First-principles data

* MgP2SnS6 (C2), sheet, 2 layers: DFT (LDA) electron affinity 4.11 eV
* Hf2ZrSeS5, neutral Se-on-S antisite (site 2 of 3) in a sheet, 36-atom cell: DFT-PBE (remark: doubtful) electron affinity 5.32 eV
* PdSr2O3, (001) thin film, roughly 13 Å in thickness, outermost Sr sites occupied by Ba: DFT-PBEsol electron affinity 2.05 eV
* rhombohedral Ga2CO (R3m, #160), (11-20) surface, 6.6 Å thick film: WC electron affinity 4.94 eV
* orthorhombic yttrium(III) fluoride (Pnma, #62), (010) surface, 6.9 Å thick film: DFT-PBE electron affinity 2.03 eV
* rhombohedral ordered In0.5Ga0.5S0.5Se0.5 (R3m, #160), two-dimensional crystal, 1L: PBE+D3 (remark: doubtful) electron affinity 4.01 eV
* TiNI, sheet: DFT-PBEsol electron affinity 5.28 eV
* PbCdSe2 (R-3m), (11-20) surface, 6.2 Å film: DFT-PBEsol electron affinity 4.43 eV